DFT results

Rh2IrAl3 (P4/mmm); PBEsol; bulk modulus 224 GPa
rock salt germanium(II) selenide (Fm-3m); r2SCAN; density 5.676 g/cm³; mean distance to the nearest neighbour 2.810 Å; lattice constant a 5.619 Å; mean distance from the Se site to its 6 nearest neighbours 2.810 Å [measured: a = 5.73 Å (high-temperature cubic B1); GeSe (orthorhombic, Pnma): density = 5.52 g/cm³]
monoclinic CdF2H2MgO2 (Pm); PBEsol+D3(BJ) (remark: doubtful); hole mass (harmonic mean over directions) 1.860 m_e
tetragonal strontium tin telluride Sr4SnTe5 (I4/mmm); PBEsol; lowest optical phonon at the zone centre (negative if imaginary) -50.04 cm⁻¹
Ti2Ni2Ga (Cmmm); LDA (remark: doubtful: it includes the strain energy of another functional's geometry); formation energy -0.47 eV/atom
SrO2 (Immm), -1% uniaxial strain along [100]; MGGAC; calculated smallest direct gap 3.155 eV
trigonal AuGeP (P3m1); HSE06; volume 17.6 Å³/atom
cubic mercury(II) telluride (F-43m), biaxial ε∥ = -1.2%, (001) plane; rVV10; energy relative to the unstrained cell 0.898 meV/atom; mean in-plane stress, positive in tension -0.336 GPa
BeO (P42/mnm), +1.5% biaxial strain in the (110) plane; HSE06; calculated smallest direct gap 8.898 eV [measured: unstrained BeO (P63mc): band gap = 10.5 eV]
orthorhombic lithium metahafnate (Cmmm); SCAN0; calculated band gap 6.69 eV
MnRu2Bi (Fm-3m); HISS; magnetic moment 1.10 μB/atom
rhombohedral CaSeTe3Zn3 (R3m); LDA; hole mass (harmonic mean over directions) 0.338 m_e
rhombohedral Cd3SSe3Sn (R3m), in the unit cell of SnGe3SSe3; r2SCAN (remark: doubtful: it relaxed to a cell whose proportions differ from the given one's by over 8%); density of states within about 0.2 eV of the Fermi level 0.097 states/eV per atom
stannite Cu2GeHgS4, uniaxially strained by -1.5% along [110]; PBE0; calculated band gap 1.91 eV [measured: unstrained Cu2GeHgS4 (high-temperature orthorhombic, Pmn21): band gap = 1.6 eV]
tetragonal intermetallic FeAuNi (I4mm); PBEsol+SOC; density of states within about 0.2 eV of the Fermi level 0.972 states/eV per atom; largest spin moment on one atom 2.723 μB; largest orbital moment on one atom, in size 0.064 μB
monoclinic intermetallic Ca4Pd4LiZn (C2/m); PET-OMat-S (machine-learned potential); shear modulus (Hill average) 22.78 GPa; Young's modulus (Hill average) 59.55 GPa; Poisson's ratio (Hill average) 0.307; longitudinal speed of sound in a polycrystal 4.053 km/s; transverse speed of sound in a polycrystal 2.140 km/s; elastic Debye temperature 254.3 K
Ta4W (R-3m), -1.5% uniaxial strain along [11-20]; MACE-MPA-0 (machine-learned potential); lowest optical phonon at the zone centre (negative if imaginary) 115.1 cm⁻¹
L12-ordered Fe3Pt; mBEEF; calculated band gap 0.00 eV
rhombohedral B4InNSb4 (R3m); PBEsol; formation energy 0.26 eV/atom
B2 iron monosilicide, biaxial ε∥ = +2%, (110) plane; HSE06; volume 10.2 Å³/atom
rhombohedral CrF3O3Rb3 (R3); r2SCAN; electron effective mass 3.34 m_e
Cd2HgS3 (P63mc); HSE06; lowest optical phonon at the zone centre (negative if imaginary) 21.23 cm⁻¹
tetragonal strontium gallium indium sulfide SrGaInS4 (P4/nbm); SevenNet-0 (machine-learned potential); volume 25.5 Å³/atom
antiperovskite OSnSr3, biaxial ε∥ = +1.2%, (001) plane; HSE06 (remark: doubtful: the result may have an error that comes from the set-up or the analysis); volume 27.8 Å³/atom